Simulation summary

| formula | case | method | remark | result |
|---|---|---|---|---|
| free-standing (101) slab of tetragonal (P42/nmc) ZrO$_{2}$ with 6 cation layers | indexed on a 3.6 × 3.6 × 5.2 Å cell, bare, doped with 1 Mg for Zr and 1 O vacancy per 45 Å² cell, dopants in the second cation layer | r2SCAN+rVV10 | not checked against measurements | solution energy of Mg taking up rock-salt MgO and giving off monoclinic ZrO$_{2}$ 0.366 eV per Mg; ΔE$_{vac}$(doped) − ΔE$_{vac}$(undoped) with ΔE$_{vac}$ taken as dopant-side face minus far face -0.96 eV |
| a free-standing (10-10) film of 6 cation layers cut from wurtzite (P63mc) ZnO | 2×1 cell, bare, doped with 1 Mg for Zn per 34 Å² cell, dopants in the outermost cation layer | r2SCAN on r2SCAN+rVV10 geometries | not checked against measurements | solution energy (taking up rock-salt MgO and giving off wurtzite ZnO) 0.206 eV per Mg; ΔE$_{vac}$(doped) − ΔE$_{vac}$(undoped) with ΔE$_{vac}$ taken as dopant-side face minus far face 0.00 eV |